Calculated properties

Calculations on the reaction Rh(cod)(Cp)* → Rh(Cp)* + cod* on Rh(111) precovered with 3.8 NH per nm² (1.57 nm² cell, cod: 1,5-cyclooctadiene) with r2SCAN+rVV10//rev-vdW-DF2 (remark: the same calculation in rev-vdW-DF2 missed its lab check on clean surfaces' barriers; the energy of spin polarization is rev-vdW-DF2's; DFT didn't follow the whole path; the slab's lower magnetic state isn't used) yield an activation barrier from the adsorbed reactant of 1.85 eV and an energy of the transition state relative to the gas-phase reactant of 0.62 eV.
Calculations on the decomposition of surface-bound Nb(CH₃)₂Cl to surface-bound Nb(CH₃)Cl and CH₃ on silicon-terminated NbSi₂(101̄2) with r2SCAN+rVV10//rev-vdW-DF2 (remark: the same calculation in rev-vdW-DF2 missed its lab check; the surface itself rearranges) yield an activation barrier from the adsorbed reactant of 0.62 eV.
Calculations on the reaction Ti(N(CH3)2)Cp(NH)* → Ti(N(CH3)2)(Cp)* + NH* on N/Ti-terminated TiN(100) with RPBE//rev-vdW-DF2 yield an activation barrier from the adsorbed reactant of 2.35 eV.
With optB88-vdW//rev-vdW-DF2, we obtain for the reaction Ru(acac)2(CO)2* → Ru(CH3C(O)CHC(CH2)O)(acac)(CO)2* + H* on Ru(0001) precovered with 1.9 acac per nm² (1.59 nm² cell, acac: acetylacetonate) (remark: the same calculation in rev-vdW-DF2 missed its lab check on clean surfaces' barriers) an activation barrier from the adsorbed reactant of 0.28 eV and an energy of the transition state less that on the clean surface, both relative to the gas of 0.61 eV.
Calculations on the reaction NH3* → NH2* + H* on Mo(111) with rev-vdW-DF2 (remark: this method missed its lab check) yield an activation barrier from the adsorbed reactant of 0.80 eV and an energy of the transition state relative to the gas-phase reactant of -0.29 eV.
Calculations on the reaction CHCHC* → C2H2* + C* on Si-terminated hexagonal MoSi2(10-11) with RPBE//rev-vdW-DF2 (remark: the saddle has no imaginary mode on a rigid slab; the barrier may be too low, as DFT didn't follow the whole path) yield an activation barrier from the adsorbed reactant of 1.81 eV.
With rev-vdW-DF2, we obtain for the reaction Ir(EtCp)(CO)* → Ir(EtCp)* + CO* on Ir(111) (remark: this method missed its lab check) an activation barrier from the adsorbed reactant of 0.07 eV.
With r2SCAN+rVV10//rev-vdW-DF2, we obtain for the reaction PH* → H* + P* on Ni-terminated δ-Ni2Si(100) (axes b < a < c) (remark: the same calculation in rev-vdW-DF2 missed its lab check) an activation barrier from the adsorbed reactant of 0.09 eV.
With rev-vdW-DF2, we obtain for W(CH₃)Br* dissociation into WBr* and CH₃* on W(110) (remark: this method missed its lab check) an activation barrier from the adsorbed reactant of 0.89 eV.
Calculations on the reaction Mo(N(CH3)2)4(NH2)* → Mo(N(CH3)2)3(NH2)* + N(CH3)2* on Mo/N-terminated β-Mo2N(001) with optB88-vdW//rev-vdW-DF2 (remark: the same calculation in rev-vdW-DF2 missed its lab check) yield an activation barrier from the adsorbed reactant of 0.13 eV.
Calculations on the reaction Al(CH3CH(CH2)CH3)(acac)* → Al(CH3CH(CH2)CH3)* + acac* on Al-terminated θ-CuAl2(001) (acac: acetylacetonate) with RPBE//rev-vdW-DF2 (remark: DFT didn't follow the whole path) yield an activation barrier from the adsorbed reactant of 1.03 eV.
With RPBE//rev-vdW-DF2, we obtain for the reaction SiCl* → Cl* + Si* on Si-terminated C49-TiSi2(021) (axes a < c < b) an activation barrier from the adsorbed reactant of 0.78 eV.